Calculations on orthorhombic AlBNP (Pmc21) (under biaxial strain of +2% in the (001) plane) with HSE06 hybrid DFT yield a computed smallest direct gap of 1.606 eV. Calculations on trigonal ThK2Br6 (P-31m) (+2% uniaxial deformation along [11-20]) with r2SCAN+rVV10+SOC yield a computed band gap of 4.4 eV. Calculations on tetragonal Fe4Y4B3C (I4mm) with DFT-LDA yield a density of states within about 0.4 eV of the Fermi level of 0.831 states/eV per atom. With r2SCAN meta-GGA, we obtain for tetragonal SnAlCo2Fe8 (I4/mmm) a formation energy of 0.0 eV/atom.